With r2SCAN, we obtain for SrPbNb2O6 [I-42m] a density of 7.241 g/cm^3, an average nearest-neighbor distance of 2.166 angstrom, a cell parameter a of 5.704 angstrom, a lattice parameter c of 8.129 angstrom and an average Nb-site bond length (6 nearest neighbors) of 2.030 angstrom.
With rVV10, we obtain for lead(II) bromide (PbBr₂) [P6₃mc] a density of 5.721 g/cm^3, an average nearest-neighbor distance of 3.083 angstrom, a cell parameter a of 4.461 angstrom, a lattice parameter c of 12.37 angstrom and an average Br-site bond length (3 nearest neighbors) of 3.083 angstrom. Experimentally, PbBr2 (Pnma) has a density of 6.66 g/cm³ (given as specific gravity).
With PBE, we obtain for PtPdNi₂ [I4/mmm] a density of 13.07 g/cm^3, an average nearest-neighbor distance of 2.636 angstrom, a cell parameter a of 3.837 angstrom, a lattice parameter c of 7.227 angstrom and an average Pt-site bond length (12 nearest neighbors) of 2.661 angstrom.
Calculations on TaV2N3 [P-6m2] with PBEsol yield a density of 9.797 g/cm^3, an average nearest-neighbor distance of 2.090 angstrom, a cell parameter a of 2.799 angstrom, a lattice parameter c of 8.114 angstrom and an average V-site bond length (6 nearest neighbors) of 2.072 angstrom.
Calculations on zinc-blende GaN [F-43m] with PBE yield a density of 5.910 g/cm^3, an average nearest-neighbor distance of 1.970 angstrom, a cell parameter a of 4.549 angstrom and a shortest Ga–X distance (X any atom) of 1.970 angstrom. In the lab, it shows a density of 6.08 g/cm³ (zincblende) and a = 4.5 Å (cubic).
With PBEsol, we obtain for ordered SrIn₀.₈Al₀.₂ [P4/mmm] a density of 4.880 g/cm^3, an average nearest-neighbor distance of 3.433 angstrom, a cell parameter a of 3.981 angstrom and an average distance from the In site to its first coordination shell of 3.600 angstrom.
Calculations on ScZn₂Te₃Cl [P6̄m2] with PBEsol yield a density of 6.061 g/cm^3, an average nearest-neighbor distance of 2.738 angstrom, a cell parameter a of 4.190 angstrom, a lattice parameter c of 10.71 angstrom and an average Cl-site bond length (3 nearest neighbors) of 2.419 angstrom.
With PBE, we obtain for Li₂LaGa [Fm3̄m] a density of 4.513 g/cm^3, an average nearest-neighbor distance of 2.985 angstrom, a cell parameter a of 6.893 angstrom and an average Ga-site bond length (8 nearest neighbors) of 2.985 angstrom.
Calculations on Ga₄Sb₃Bi [Pmm2] with PBEsol yield a density of 6.044 g/cm^3, an average nearest-neighbor distance of 2.658 angstrom, a cell parameter a of 4.360 angstrom, a cell parameter along the b axis of 8.722 angstrom, a lattice parameter c of 6.164 angstrom and an average Ga-site bond length (4 nearest neighbors) of 2.670 angstrom.
Calculations on cadmium telluride (CdTe) (under uniaxial strain of -1.6% in the [001] direction) with PBE yield a density of 5.577 g/cm^3, an average nearest-neighbor distance of 2.853 angstrom, a shortest center-to-vertex distance in the Te coordination polyhedron of 2.853 angstrom, a longest center-to-vertex distance in the Te coordination polyhedron of 2.853 angstrom and an average strain perpendicular to the loading direction of 0.631 %. In experiments on unstrained CdTe (cubic, F-43m), the density is 5.86 g/cm³.
With PBE, we obtain for ordered Ba₀.₅Ca₀.₅ZnGe [P6̄m2] a density of 4.961 g/cm^3, an average nearest-neighbor distance of 2.798 angstrom, a cell parameter a of 4.339 angstrom, a lattice parameter c of 9.307 angstrom and an average Ca-site bond length (12 nearest neighbors) of 3.276 angstrom.
Calculations on TmMn₂B₂C [I4/mmm] with PBE yield a density of 7.461 g/cm^3, an average nearest-neighbor distance of 1.886 angstrom, a cell parameter a of 3.558 angstrom, a lattice parameter c of 10.98 angstrom and an average Mn-site bond length (4 nearest neighbors) of 2.186 angstrom.
With PBE, we obtain for Zn₃S₂Te [P3m1] a density of 4.642 g/cm^3, an average nearest-neighbor distance of 2.401 angstrom, a cell parameter a of 4.027 angstrom, a lattice parameter c of 9.880 angstrom and an average Zn-site bond length (4 nearest neighbors) of 2.472 angstrom.
With PBEsol, we obtain for Nb₄CrN₅ [I4/mmm] (remark: not the ground state) a density of 8.046 g/cm^3, an average nearest-neighbor distance of 2.121 angstrom, a cell parameter a of 3.050 angstrom, a lattice parameter c of 21.90 angstrom and an average Cr-site bond length (6 nearest neighbors) of 2.108 angstrom.
Calculations on CaZnO₂ [P3m1] with PBEsol yield a density of 3.940 g/cm^3, an average nearest-neighbor distance of 2.028 angstrom, a cell parameter a of 3.510 angstrom, a lattice parameter c of 5.429 angstrom and an average Ca-site bond length (4 nearest neighbors) of 2.181 angstrom.
With PBEsol, we obtain for Ti2W [Cmmm] a density of 9.748 g/cm^3, an average nearest-neighbor distance of 2.709 angstrom, a cell parameter a of 3.155 angstrom, a cell parameter along the b axis of 13.53 angstrom, a lattice parameter c of 4.462 angstrom and an average Ti-site bond length (14 nearest neighbors) of 2.928 angstrom.
Calculations on ordered W₀.₅Mo₀.₅S₁.₅Se₀.₅ [P3m1] with PBE+D3(BJ) yield a density of 7.041 g/cm^3, an average nearest-neighbor distance of 2.426 angstrom, a cell parameter a of 3.182 angstrom, a lattice parameter c of 12.24 angstrom and an average W-site bond length (6 nearest neighbors) of 2.465 angstrom.
With r2SCAN+rVV10, we obtain for Al₂B₂N₃As [P6̄m2] a density of 2.514 g/cm^3, an average nearest-neighbor distance of 1.887 angstrom, a cell parameter a of 3.268 angstrom, a lattice parameter c of 13.75 angstrom and an average As-site bond length (3 nearest neighbors) of 1.887 angstrom.
Calculations on rhodium germanide (RhGe) [Pm3̄m] with PBE yield a density of 9.988 g/cm^3, an average nearest-neighbor distance of 2.666 angstrom, a cell parameter a of 3.079 angstrom and an average Rh-site bond length (8 nearest neighbors) of 2.666 angstrom. Experiment gives RhGe (Pnma) a density of 9.7 g/cm³ (experimental, not X-ray).
Calculations on HfMo₂N₃ [Cm] with PBE yield a density of 10.65 g/cm^3, an average nearest-neighbor distance of 2.186 angstrom, a cell parameter a of 12.53 angstrom, a cell parameter along the b axis of 2.965 angstrom, a lattice parameter c of 7.658 angstrom and a lattice angle β of the conventional cell of 115.3 °.
Calculations on L12 AgAu3 [Pm-3m] (+1.5% biaxial strain in the (001) plane) with PBEsol yield a density of 17.09 g/cm^3, an average nearest-neighbor distance of 2.868 angstrom, a shortest center-to-vertex distance in the Au coordination polyhedron of 2.868 angstrom, a longest center-to-vertex distance in the Au coordination polyhedron of 2.921 angstrom and a strain perpendicular to the (001) plane of -2.226 %.
Calculations on Zn₃S₄ [Fd3̄m] with PBE yield a density of 4.055 g/cm^3, an average nearest-neighbor distance of 2.375 angstrom, a cell parameter a of 10.21 angstrom and an average distance from the Zn site to its first coordination shell of 2.445 angstrom.
Calculations on Li₂FCl [P4/mmm] with PBEsol yield a density of 2.241 g/cm^3, an average nearest-neighbor distance of 2.297 angstrom, a cell parameter a of 3.320 angstrom, a lattice parameter c of 4.593 angstrom and an average Li-site bond length (6 nearest neighbors) of 2.330 angstrom.
With PBE+D3(BJ), we obtain for CdSnO₂ [P4mm] a density of 6.414 g/cm^3, an average nearest-neighbor distance of 2.221 angstrom, a cell parameter a of 3.968 angstrom, a lattice parameter c of 4.326 angstrom and an average Cd-site bond length (4 nearest neighbors) of 2.243 angstrom.
With PBEsol, we obtain for PtAu4 [Im-3m] a density of 15.49 g/cm^3, an average nearest-neighbor distance of 2.577 angstrom, a cell parameter a of 5.951 angstrom and an average Au-site bond length (2 nearest neighbors) of 2.577 angstrom.
With LDA, we obtain for In₂GeS [R3m] a density of 5.149 g/cm^3, an average nearest-neighbor distance of 2.570 angstrom, a cell parameter a of 4.301 angstrom, a lattice parameter c of 20.19 angstrom and an average Ge-site bond length (4 nearest neighbors) of 2.551 angstrom.
Calculations on diiron phosphide (Fe₂P) [Fm3̄m] with PBEsol yield a density of 6.917 g/cm^3, an average nearest-neighbor distance of 2.232 angstrom, a cell parameter a of 5.155 angstrom and an average Fe-site bond length (4 nearest neighbors) of 2.232 angstrom. In the lab, Fe2P (hexagonal, P-62m) shows a density of 6.9 g/cm³ (theoretical density).
With PBE, we obtain for Hf₄Mo₃C₃N₄ [I4mm] a density of 11.39 g/cm^3, an average nearest-neighbor distance of 2.169 angstrom, a cell parameter a of 3.194 angstrom, a lattice parameter c of 31.25 angstrom and an average Mo-site bond length (6 nearest neighbors) of 2.247 angstrom.
Calculations on L12 PdCu₃ with PBEsol yield a density of 10.11 g/cm^3, an average nearest-neighbor distance of 2.584 angstrom, a cell parameter a of 3.654 angstrom and an average Cu-site bond length (12 nearest neighbors) of 2.584 angstrom. In the lab, PdCu3 (Pm-3m) shows a = 3.65 Å (L1_2).
With PBE, we obtain for ordered CaZr₀.₅Ti₀.₅O₃ [I4/m] a density of 4.208 g/cm^3, an average nearest-neighbor distance of 2.080 angstrom, a cell parameter a of 5.557 angstrom, a lattice parameter c of 8.057 angstrom and an average Ca-site bond length (12 nearest neighbors) of 2.820 angstrom.
Calculations on Pb5CdS6 [C2/m] with PBEsol yield a density of 7.508 g/cm^3, an average nearest-neighbor distance of 2.817 angstrom, a cell parameter a of 7.146 angstrom, a cell parameter along the b axis of 12.31 angstrom, a lattice parameter c of 7.155 angstrom and a lattice angle β of the conventional cell of 109.6 °.
With rev-vdW-DF2, we obtain for Zr2Si3C3Sn2 [R3m] a density of 5.475 g/cm^3, an average nearest-neighbor distance of 2.193 angstrom, a cell parameter a of 3.197 angstrom, a lattice parameter c of 55.54 angstrom and an average distance from the Zr site to its first coordination shell of 3.070 angstrom.